Computed values

| compound | symmetry | case | method | remark | result |
|---|---|---|---|---|---|
| orthorhombic Sc₂MnCuAl₄ | Amm2 | - | SevenNet-l3i5 (machine-learned potential) | - | K_0 92 GPa |
| cubic Pt₂CuZn | Fm3̄m | - | DFT-HSE06 | doubtful: it includes the strain energy of another functional's geometry | formation energy per atom -0.49 eV/atom |
| Mg2Cd8S6TeSe3 | Pm | at 2 GPa | HSEsol | - | calculated direct band gap 1.637 eV |
| trigonal Hf₆Al₂O | P3̄m1 | at the lattice parameters of Ti₆Al₂O | LAK | - | density of states within about 0.2 eV of the Fermi energy 0.692 states/eV per atom |
| tetragonal BeCdGeO₄ | I4̄ | - | SevenNet-0+D3(BJ) (machine-learned potential) | - | isotropic shear modulus μ (Hill approximation) 41.58 GPa; Young's modulus (Voigt–Reuss–Hill average) 108.4 GPa; elastic constant C11 172.0 GPa; elastic constant C12 89.11 GPa; elastic constant C13 69.54 GPa; elastic constant C33 89.73 GPa |
| In2AlTeSe2 | Cm | -2% biaxial strain in the (001) plane | rev-vdW-DF2 | - | directionally averaged hole effective mass (harmonic mean) 0.239 m_0; strain energy 6.048 meV per atom; average in-plane stress (tensile positive) -1.632 GPa |
| trigonal Cu₄Ag₃Sn₃ | P3m1 | at the lattice parameters of Cu₄In₃Sn₃ | LAK | doubtful | density of states within about 0.2 eV of the Fermi energy 0.363 states/eV per atom |
| orthorhombic NbRu₂Co | Pmm2 | - | SOGGA | - | density of states within about 0.2 eV of the Fermi energy 1.080 states/eV per atom |